Calculated properties

Within HSE06, a P-site vacancy neighboring S substituting for P in cubic InP [F-43m, cubic] (charge +1, spin 1/2, about C1 symmetry, nucleus: In with 3 P at 2.56 to 2.60 Å and 1 In at 3.22 Å, with the most spin) (remark: this charge is never the stable one; the isotropic part lacks core polarization) is found to have an isotropic ¹¹⁵In hyperfine coupling a of 1870 MHz and an axial ¹¹⁵In hyperfine coupling b (A∥ = a + 2b) of 87.6 MHz. Within HSE06, P on Si's site in ZrSiO4 [I41/amd] (charge 0, spin 1/2, about Cs symmetry, nucleus: O with 1 P at 1.55 Å and 2 Zr at 2.24 to 2.35 Å, 4.35 Å from the atom with the most spin, mean of 2 alike) (remark: this charge is never the stable one) is found to have an isotropic ¹⁷O hyperfine coupling a of -2.87 MHz, an axial ¹⁷O hyperfine coupling b (A∥ = a + 2b) of -0.18 MHz, a quadrupole coupling eQVzz/h of ¹⁷O of -5.54 MHz, a field-gradient asymmetry η of 0.36 and a net spin on the atom (in its Voronoi cell) of 0.001 electrons. Within r2SCAN+rVV10, a hexagonal wurtzite Al0.75Y0.25N(0001) slab between the Ta-terminated (111) surfaces of two TaC electrodes shorted together (8 cation planes thick, ordered alloy with zigzag chains of the rarer cation, rock-salt TaC strained to fit the film, abrupt single-domain model) (remark: not checked against measurements) is found to have a lower principal strain of the electrode to fit the film (positive if tensile) of 2.1 % and a higher principal strain of the electrode to fit the film (positive if tensile) of 6.2 %. Within PBEsol with a finer k-mesh on r2SCAN+rVV10 geometries, a hexagonal wurtzite Al0.67Sc0.33N(0001) slab between the Ti-terminated (111) surfaces of two TiN electrodes shorted together (8 cation planes thick, ordered alloy with zigzag chains of the rarer cation, rock-salt TiN strained to fit the film, abrupt single-domain model, with Nb in place of the metal of the electrode's first plane at its top interface) (remark: not checked against measurements; the electrode is strained by up to 5.6%) is found to have an energy difference between the polarities (polarized up minus down) of -0.28 J/m². Within r2SCAN+rVV10, a single Ir adatom at a B step (with a triangular microfacet) of Zr(0001) (remark: this method missed its lab check on barriers; the slab's magnetism may be an artefact) is found to have a hopping barrier on the upper terrace of 0.365 eV, a hopping barrier along the step's foot of 0.150 eV, a barrier for descending the step by a hop, from its upper edge of 1.949 eV, a Ehrlich-Schwoebel barrier by a hop (descent saddle less terrace saddle) of 1.438 eV, a barrier for descending the step by exchange, from its upper edge of 0.312 eV and a Ehrlich-Schwoebel barrier by exchange (descent saddle less terrace saddle) of -0.199 eV. Within r²SCAN, C replacing Si at the coincidence heterointerface of the tetragonal polymorph of WSi2, (110) face, and the N-terminated (111) face of TiN (most stable site, one solute atom per 0.71 nm², matched at 4:9 surface cells, rotated by 0.2°, TiN strained by 1.2% and 0.4%) (remark: an idealized interface, with no sites tried inside the TiN) is found to have a shortest C-N distance from the solute of 1.24 Å, a Bader charge of the C solute of 0.49 e and a Voronoi volume of the C solute of 15.7 Å³. W substituting for Ga in ordered Ga0.5Al0.5Sb [P-4m2, tetragonal] (an ordered alloy) was studied in DD-RSH-CAM, where its distance from the W atom to its nearest neighbour, Sb (charge +1) equals 2.65 Å, its displacement of the W atom from the lattice site (charge +1) equals 0.05 Å, its distance from the W atom to its nearest neighbour, Sb (charge 0) equals 2.68 Å, its displacement of the W atom from the lattice site (charge 0) equals 0.11 Å, its distance from the W atom to its nearest neighbour, Sb (charge -1) equals 2.69 Å and its displacement of the W atom from the lattice site (charge -1) equals 0.07 Å. A C atom (bonded to O and W; one of 6 alike) of intact adsorbed W(CO)6 on clean anatase TiO2(101) surface (coverage 0.86 per nm²) was studied in r2SCAN+rVV10, where its bond length C-O equals 1.14 Å, its bond length C-W equals 2.06 Å and its height above the adsorbate-free surface's top heavy atom equals 4.5 Å. Within r2SCAN+rVV10, the reaction Si-O + H2 → Si-H + H-O of one molecule with one Si-O bond in amorphous SiOₓ with x = 1.75 (modelled as Si40O70) (at one 1.65 Å bond picked for a low transition state, with the attacked Si bonded to 2 O and 2 Si, and the leaving O to 2 Si at an angle of 146° to the bond, before the molecule comes) (remark: the glass is a bond-switching model) is found to have a Bader charge of the attacked Si of 1.88 e and a Bader charge of the leaving O of -1.63 e. Within r2SCAN on r2SCAN+rVV10 geometries, a surface O atom (bonded to 3 In; accepting an H bond from N; 0.5 Å below the adsorbate-free surface's top heavy atom) beside reacted Hf(NMe2)4 (turned into C8H25HfN4 (with H from the slab, on In and O)) on hydroxylated bixbyite In2O3(111), with 3.4 bridging OH per nm² (coverage 0.56 per nm²) (remark: other products may be lower) is found to have a Bader charge of O (ground state) of -1.26 e and a Bader charge of O (with the core hole, counting its charge) of -0.80 e. the reactant complex of the gas-phase abstraction Ir(MeCp)(chd) + F → Ir(cyclo[C(CH2)CHCHCHCH])(chd) + HF (doublet; chd: 1,3-cyclohexadiene) was studied in r2SCAN-D4//ωB97X-D3(BJ) (remark: not checked against measurements), where its enthalpy at 298 K relative to the separated reactants equals -216.2 kJ/mol. the gas-phase oxidative-addition pathway from RhCl(CO)2 + SiHCl3 to RhH(SiCl3)Cl(CO)2 was studied in CCSD(T)//ωB97X-D3(BJ) (remark: the same calculation in ωB97M-V missed its lab check on transition metals' reaction enthalpies), where its reaction enthalpy at 298 K equals -96.7 kJ/mol. Within HSE06 ΔSCF on r2SCAN geometries, an O atom (neighbours Ga at 1.85 Å (which has 4 O), Zn at 1.92 Å (4 O), In at 2.06 Å (4 O); 3.04 Å from the defect) at an O vacancy holding one H (charge +1; as H on metal; the missing O was bonded to 1 In, 1 Ga and 1 Zn; nearest metals Zn at 2.0 Å, Ga at 2.0 Å, In at 2.9 Å, Ga at 3.1 Å and Ga at 3.2 Å) in amorphous 1:2:1 indium-gallium-zinc oxide (remark: not checked against measurements; a learned potential made the glass; without the cell's charged background, about 0.2 eV higher per unit of positive charge) is found to have a core-level O 1s binding-energy shift (relative to its element's mean in the defect-free film) of 0.67 eV. Within LAK on r2SCAN geometries, an O atom (bonded to 1 In and 2 Ga; 2.37 Å from the defect) at interstitial H (charge -1; as a hydroxyl; nearest metals Ga at 2.4 Å, Ga at 2.4 Å, Ga at 2.5 Å, In at 2.6 Å and Ga at 3.1 Å) in amorphous In-Ga oxide (In:Ga = 1:2) (remark: such values missed their lab check; a learned potential made the glass; metals trap two of the electrons, and in HSE06 such forms are almost never as stable as charge +1; includes a lasting rearrangement of the glass) is found to have a quadrupole coupling C_Q of ¹⁷O of 4.97 MHz. Within r2SCAN on HSE06 geometries, Y substituting for Al neighboring Cl substituting for O in corundum (Al2O3) (charge 0, spin 1/2, about C1 symmetry, nucleus: Al with 5 O at 1.78 to 2.03 Å and 1 Cl at 2.12 Å, 4.15 Å from the atom with the most spin) (remark: this charge is never the stable one) is found to have a quadrupole coupling eQVzz/h of ²⁷Al of -6.87 MHz and a net spin on the atom (in its Voronoi cell) of 0.040 electrons. Diffusion of interstitial N in WC [P-6m2, hexagonal] (at rest N takes a site of C and pushes that atom out, in the fastest direction, nearly isotropic) was studied in r2SCAN + harmonic transition-state theory (remark: not checked against measurements; a lower path may have been missed; most of the impurity would be trapped at vacancies, so a measured diffusivity would be lower), where its log10 of the diffusivity in m²/s (100 °C) equals -39.3, its log10 of the diffusivity in m²/s (400 °C) equals -24.2, its log10 of the diffusivity in m²/s (800 °C) equals -17.2, its activation energy of diffusion (Arrhenius slope at 400 °C) equals 2.51 eV and its log10 of the diffusion prefactor D0 in m²/s (400 °C) equals -5.4.